Simulation summary

aluminium antimonide, substitutional platinum on the aluminum site (Pt_Al) by HSE06 → distance from the Pt atom to its nearest neighbour, Sb (charge -3) 2.56 Å, displacement of the Pt atom from the lattice site (charge -3) 0.02 Å